Relaxed structures from a DFT study of the aqueous oxidation of the Si-Ge bond of SiH(GeH3)2-GeH3 (a cluster model of SiGe) by peracetic acid with HF; 3 further explicit waters, its parts already together, one-step oxidation

They can include metastable forms and fragments. Learned potentials proposed many of the starting structures.

The reactants' complex (2 C, 1 F, 3 Ge, 21 H, 6 O and 1 Si atoms, singlet), relaxed in B3LYP-D4 in a continuum of water:
34
pbc="F F F"
Ge 0.695 2.732 -1.208
Si 0.602 0.346 -1.237
Ge 2.792 -0.581 -1.451
Ge -0.811 -0.422 -3.003
O -0.665 1.03 3.156
O -1.415 1.586 2.073
C -2.189 0.676 1.446
C -3.017 1.33 0.384
O -2.2 -0.506 1.727
F 2.175 -1.372 2.06
O 1.836 1.273 2.441
O -0.03 -2.278 1.924
O -0.18 -3.619 -0.414
H 1.547 3.236 -0.02
H 1.339 3.263 -2.506
H -0.712 3.349 -1.081
H 0.028 -0.113 0.051
H 3.363 -0.281 -2.853
H 2.764 -2.112 -1.264
H 3.756 0.019 -0.407
H -2.229 0.177 -2.889
H -0.945 -1.962 -2.972
H -0.23 -0.028 -4.377
H 0.289 1.167 2.839
H -2.82 0.821 -0.571
H -4.078 1.182 0.638
H -2.799 2.4 0.291
H 1.203 -1.755 1.992
H 1.974 1.796 1.635
H 2.065 0.346 2.204
H -0.13 -2.751 1.054
H -0.723 -1.582 1.933
H -0.873 -4.298 -0.41
H -0.381 -3.069 -1.189

The products' complex (2 C, 1 F, 3 Ge, 21 H, 6 O and 1 Si atoms, singlet), relaxed in B3LYP-D4 in a continuum of water:
34
pbc="F F F"
Ge 1.086 -1.179 -3.925
Si 1.271 -1.188 -1.536
Ge -0.013 -2.995 -0.636
Ge 1.572 1.889 -0.891
O 0.724 0.258 -0.919
O -0.417 -0.815 2.379
C 0.582 -0.1 2.302
C 1.98 -0.641 2.298
O 0.519 1.216 2.242
F -2.458 2.855 -0.291
O -2.878 -0.662 1.211
O -1.843 2.341 2.301
O -1.97 0.631 -0.951
H 1.892 -0.027 -4.565
H 1.605 -2.508 -4.517
H -0.389 -1.015 -4.353
H 2.705 -1.361 -1.167
H 0.393 -3.359 0.805
H -1.518 -2.663 -0.655
H 0.21 -4.241 -1.521
H 2.787 1.725 0.03
H 0.515 2.857 -0.363
H 1.979 2.171 -2.346
H -0.988 0.491 -0.935
H 2.425 -0.462 3.291
H 1.973 -1.718 2.094
H 2.595 -0.11 1.559
H -2.093 2.615 1.389
H -3.453 -0.041 1.683
H -2.034 -0.663 1.722
H -0.429 1.577 2.265
H -1.776 3.165 2.808
H -2.224 1.864 -0.621
H -2.33 0.094 -0.189
